First-principles data

crystal, space group, functional, energy separation of the spin-split valence bands [meV], spin splitting of the conduction band [meV]
W3MoSe4S4, P-6m2, r²SCAN with spin–orbit coupling, 430, 23